Calculated properties

Q: What does PBEsol give for hexagonal Ti₂TaC₂ in P6₃/mmc?
A: The density of states within about 0.2 eV of the Fermi level is 0.633 states/eV per atom.

Q: What does r²SCAN give for orthorhombic PbCdPSb in I2₁2₁2₁?
A: The density of states within about 0.2 eV of the Fermi level is 0.068 states/eV per atom.

Q: What does SCAN+rVV10 give for B2 IrAl in Pm-3m?
A: The density of states within about 0.2 eV of the Fermi level is 0.236 states/eV per atom.

Task: estimate the LDA result for tetragonal cuprous aluminate (CuAlO₂) in I4̄2d.
Answer: density of states within about 0.2 eV of the Fermi level 0.389 states/eV per atom

Task: estimate the HISS result for tetragonal GaFeZr₂C in P4/mmm (remark: not the ground state).
Answer: density of states within about 0.2 eV of the Fermi level 0.242 states/eV per atom, spin polarisation near the Fermi level 34.66 % and largest spin moment on one atom 2.925 μB

Task: estimate the r2SCAN+D3(BJ) result for trigonal V₂S₃Se in P3m1.
Answer: density of states within about 0.2 eV of the Fermi level 0.227 states/eV per atom, spin polarisation near the Fermi level -62.60 % and largest spin moment on one atom 1.008 μB

Q: What does optB88-vdW give for SrAg4Zn in P-6m2 (remark: doubtful)?
A: The density of states within about 0.2 eV of the Fermi level is 0.449 states/eV per atom.

Q: What does LDA give for tetragonal TiHfSr₂Se₆ in P4mm?
A: The density of states within about 0.2 eV of the Fermi level is 0.189 states/eV per atom.

Task: estimate the vdW-DF-cx result for La2Ag3Pd in Pmm2 (on the lattice of La2Ag3Ni).
Answer: density of states within about 0.2 eV of the Fermi level 0.717 states/eV per atom

Task: estimate the AM05 result for tetragonal Lu₅Se₄S in I4/mmm.
Answer: density of states within about 0.2 eV of the Fermi level 0.369 states/eV per atom

Q: What does optB88-vdW give for double perovskite strontium copper tungstate ((100) biaxial strain, ε = +1.5%)?
A: The density of states within about 0.2 eV of the Fermi level is 0.297 states/eV per atom.

Q: What does PBEsol give for CuAu2In2 in P-3m1?
A: The density of states within about 0.2 eV of the Fermi level is 0.230 states/eV per atom.

Q: What does MN15-L give for cubic Cu₂NbMg in Fm3̄m?
A: The density of states within about 0.2 eV of the Fermi level is 0.551 states/eV per atom and the mean Fermi velocity is 4.209 10⁵ m/s.

Q: What does LDA give for cubic AlPt₂Lu in Fm3̄m (same cell size and shape as ScPt₂Al)?
A: The density of states within about 0.2 eV of the Fermi level is 0.408 states/eV per atom and the mean Fermi velocity is 8.201 10⁵ m/s.

Q: What does LDA give for rhombohedral Sn₄C₃O in R3̄m?
A: The density of states within about 0.2 eV of the Fermi level is 0.227 states/eV per atom.

Task: estimate the PBEsol result for orthorhombic molybdenum diphosphide (MoP₂) in Cmc2₁ (at a pressure of 9 GPa).
Answer: density of states within about 0.2 eV of the Fermi level 0.157 states/eV per atom

Task: estimate the PBEsol result for La2FeIr4Ga3 in P-4m2 (remark: not the ground state).
Answer: density of states within about 0.2 eV of the Fermi level 0.711 states/eV per atom, spin polarisation near the Fermi level -31.80 %, shear modulus (Hill average) 37.74 GPa, Young's modulus (Hill average) 104.3 GPa, elastic constant C11 193.5 GPa and elastic constant C12 108.2 GPa

Q: What does TASK give for monoclinic MoNb₆ in C2/m?
A: The density of states within about 0.2 eV of the Fermi level is 1.111 states/eV per atom.

Q: What does r²SCAN give for tetragonal RhCoHf₂ in P4/mmm?
A: The density of states within about 0.2 eV of the Fermi level is 0.935 states/eV per atom and the mean Fermi velocity is 4.083 10⁵ m/s.

Task: estimate the BEEF-vdW result for rhombohedral NbZrRuN₂ in R3m.
Answer: density of states within about 0.2 eV of the Fermi level 0.566 states/eV per atom

Q: What does LDA give for rhombohedral ZnAu₄Zr₂Y in R3̄m?
A: The density of states within about 0.2 eV of the Fermi level is 0.726 states/eV per atom.

Task: estimate the HSE06 result for orthorhombic MgSnHfN in Cmcm.
Answer: density of states within about 0.2 eV of the Fermi level 0.298 states/eV per atom

Q: What does r²SCAN give for orthorhombic CoIr₂Mo in Ama2?
A: The density of states within about 0.2 eV of the Fermi level is 0.535 states/eV per atom, the spin polarisation near the Fermi level is 3.01 % and the largest spin moment on one atom is 1.570 μB.

Q: What does TM give for tetragonal Ti₅C₄ in I4/m?
A: The density of states within about 0.2 eV of the Fermi level is 0.287 states/eV per atom.

Task: estimate the HSE06 result for cubic PtPdTi₆ in Pm3̄.
Answer: density of states within about 0.2 eV of the Fermi level 0.644 states/eV per atom

Q: What does LDA give for 1T-titanium disulfide (shear strain of +4.5% between the [11̄00] and [112̄0] directions)?
A: The density of states within about 0.2 eV of the Fermi level is 0.187 states/eV per atom, the mean Fermi velocity is 2.949 10⁵ m/s, the energy relative to the unstrained cell is 6.902 meV/atom and the shear stress is 2.811 GPa.

Q: What does PBEsol give for Co5Pd in P4/mmm (+1.5% biaxial strain in the (110) plane)?
A: The density of states within about 0.2 eV of the Fermi level is 1.141 states/eV per atom, the spin polarisation near the Fermi level is -73.23 %, the largest spin moment on one atom is 1.710 μB and the mean in-plane stress, positive in tension is 3.773 GPa.

Task: estimate the r²SCAN result for Rh3Ni5 in I-4m2.
Answer: density of states within about 0.2 eV of the Fermi level 1.066 states/eV per atom, spin polarisation near the Fermi level -38.40 % and largest spin moment on one atom 1.008 μB

Q: What does LDA give for tetragonal AgZrGe in P4/nmm?
A: The density of states within about 0.2 eV of the Fermi level is 0.391 states/eV per atom.

Q: What does PBEsol give for tetragonal Al₃Co₂Fe₂Si in P4/mmm (+1% uniaxial strain parallel to [001])?
A: The density of states within about 0.2 eV of the Fermi level is 0.727 states/eV per atom, the spin polarisation near the Fermi level is -40.42 %, the largest spin moment on one atom is 0.430 μB, the energy relative to the unstrained cell is -0.282 meV/atom and the uniaxial stress, positive in tension is 2.119 GPa.

Task: estimate the PBEsol+U result for ErZrCo2 in Fm-3m (remark: doubtful: the run may have ended in a false, metastable or unconverged electronic or spin state).
Answer: density of states within about 0.2 eV of the Fermi level 3.005 states/eV per atom, mean Fermi velocity 1.012 10⁵ m/s, spin polarisation near the Fermi level -75.74 % and largest spin moment on one atom 2.815 μB

Task: estimate the vdW-DF2 result for rhombohedral AgPd₂RhMg₄ in R3̄m ((112̄0) biaxial strain, ε = -1.5%).
Answer: density of states within about 0.2 eV of the Fermi level 0.409 states/eV per atom